When the reaction O-H* + RuCp2 → O-Ru(C5H5)* + CpH (RuCp2 = bis(cyclopentadienyl)ruthenium) at a full inhibitor layer of butylphosphonic acid (bound by BuPO3H2 + OH* → PC4H10O3* + H2O; 0.7 per nm²) on methylated a-SiO2 (SiOCH model) with 2.8 Si-CH3 and 1.4 OH per nm² (1.45 nm² cell, gas at 10 Pa) is calculated with transition-state theory on rev-vdW-DF2//r2SCAN+rVV10 (remark: not checked against measurements; one patch of a glass that a learned potential made; the slab may have a lower form; with estimated vibrations), the log10[k(250 °C)/s⁻¹] for the adsorbed precursor state reacting is -10.1.
We ran transition-state theory on optB88-vdW//r2SCAN+rVV10 on the reaction [C5H7O2]* + MoCp2H2 → H* + [C5H7O2]MoH(C5H5)2* (MoCp2H2 = bis(cyclopentadienyl)dihydridomolybdenum) at a full inhibitor layer of acetylacetone (enol) (bound by Hacac → C5H7O2* + ½ H2; 3.3 per nm²), less one molecule per cell, on Mo(110) (clean surface) (1.54 nm² cell, gas at 10 Pa) (remark: not checked against measurements; from a constrained structure, not a true saddle; with estimated vibrations) and found that its log10[k(250 °C)/s⁻¹] for the adsorbed precursor state reacting is -34.7.